Calculated properties

According to PET-OMAD-S (machine-learned potential), CaAsP2 (space group P-1) has an arithmetic mean of the Voigt and Reuss shear moduli of 28.54 GPa, a Hill-averaged Young's modulus of 72.20 GPa, a polycrystalline Poisson's ratio ν (Hill average) of 0.265, an isotropic aggregate V_P of 5.028 km s⁻¹, an isotropic aggregate V_S of 2.844 km s⁻¹ and a Debye temperature Θ_D from the average sound velocity of 342.3 K.